- wurtzite-structure Al0.67Sc0.33N containing 8.33 at.% calcium and 8.33 at.% silicon relative to total cations, stress-free, one quasi-random Al24Sc16Si4Ca4N48 cell, lowest unconstrained path found for polarization reversal in 48 formula units: r2SCAN (remark: not checked against measurements) energy barrier for polarization reversal 57.5 meV per formula unit
- As-doped wurtzite Al0.67Sc0.33N (4.17% anion substitution), stress-free, one quasi-random Al32Sc16N46As2 cell, uniform polarization reversal through the layered hexagonal structure: PBEsol (remark: not checked against measurements) energy barrier for polarization reversal 117.4 meV per formula unit, energy of the switched state relative to the initial state, with the dopant sites unchanged 3.3 meV per formula unit, spontaneous polarisation along c, taken as half the switched charge 109.2 μC/cm2
- wurtzite AlN with Mg on 8.33% of the cation sites and Ti on 8.33% of the cation sites, (0001) film at +1% biaxial strain, one quasi-random Al40Mg4Ti4N48 cell, uniform polarization reversal through the layered hexagonal structure: r2SCAN+rVV10 (remark: not checked against measurements) energy barrier for polarization reversal 248.3 meV per formula unit, energy of the switched state relative to the initial state, with the dopant sites unchanged 5.6 meV per formula unit, spontaneous polarisation along c, taken as half the switched charge 123.8 μC/cm2
- wurtzite GaN with Zn on 4.17% of the cation sites and Sn on 4.17% of the cation sites, stress-free, one quasi-random Ga44Zn2Sn2N48 cell, lowest unconstrained path found for polarization reversal in 48 formula units: LDA (remark: not checked against measurements) energy barrier for polarization reversal 115.9 meV per formula unit
- polar orthorhombic (Pca21) HfO2 with Y on 6.25% of the cation sites and compensating vacancies on 1.56% of the O sites, (001) film at -2% biaxial strain, one quasi-random Hf30Y2O63 cell, uniform polarization reversal through the tetragonal structure: r2SCAN (remark: not checked against measurements) energy barrier for polarization reversal 62.6 meV per formula unit, energy of the switched state relative to the initial state, with the dopant sites unchanged 20.3 meV per formula unit, spontaneous polarisation along c, taken as half the switched charge 53.2 μC/cm2
- wurtzite-structure AlN containing 8.33 at.% calcium and 8.33 at.% hafnium relative to total cations, (0001) film at 0% biaxial strain, one quasi-random Al40Ca4Hf4N48 cell, lowest unconstrained path found for polarization reversal in 48 formula units: r2SCAN+rVV10 (remark: not checked against measurements) energy barrier for polarization reversal 74.1 meV per formula unit
- polar orthorhombic (Pca21) ZrO2 with V on 6.25% of the cation sites and N on 3.12% of the anion sites, stress-free, one quasi-random Zr30V2O62N2 cell, uniform polarization reversal through the tetragonal structure: HSE06 on r2SCAN+rVV10 geometries (remark: not checked against measurements) energy barrier for polarization reversal 50.2 meV per formula unit
- wurtzite AlN with Ga on 16.7% of the cation sites and La on 16.7% of the cation sites, stress-free, one quasi-random Al32Ga8La8N48 cell, uniform polarization reversal through the layered hexagonal structure: r2SCAN (remark: not checked against measurements) energy barrier for polarization reversal 348.7 meV per formula unit, energy of the switched state relative to the initial state, with the dopant sites unchanged 6.1 meV per formula unit, spontaneous polarisation along c, taken as half the switched charge 121.2 μC/cm2
- wz-AlN with Zr and compensating vacancies on 6.25% and 2.08% of the cation lattice sites, respectively, (0001) film at -3% biaxial strain, one quasi-random Al44Zr3N48 cell, lowest unconstrained path found for polarization reversal in 48 formula units: LDA (remark: not checked against measurements) energy barrier for polarization reversal 75.4 meV per formula unit
- wurtzite-structure AlN containing 16.7 at.% gallium and 16.7 at.% gadolinium relative to total cations, stress-free, one quasi-random Al32Ga8Gd8N48 cell, uniform polarization reversal through the layered hexagonal structure: LDA (remark: not checked against measurements) energy barrier for polarization reversal 249.8 meV per formula unit, energy of the switched state relative to the initial state, with the dopant sites unchanged 1.9 meV per formula unit
- La,Y-codoped polar orthorhombic (Pca2_1) HfO2 with La on 3.12% and Y on 3.12% of the cation sites and compensating vacancies on 1.56% of the O sites, stress-free, one quasi-random Hf30LaYO63 cell, uniform polarization reversal with the polar and spacer layers swapping roles: PBEsol (remark: not checked against measurements; another path to the same state is lower) energy barrier for polarization reversal 89.9 meV per formula unit
- wurtzite AlN with Be on 4.17% of the cation sites and Sn on 4.17% of the cation sites, stress-free, one quasi-random Al44Be2Sn2N48 cell, lowest unconstrained path found for polarization reversal in 48 formula units: r2SCAN+rVV10 (remark: not checked against measurements) energy barrier for polarization reversal 90.4 meV per formula unit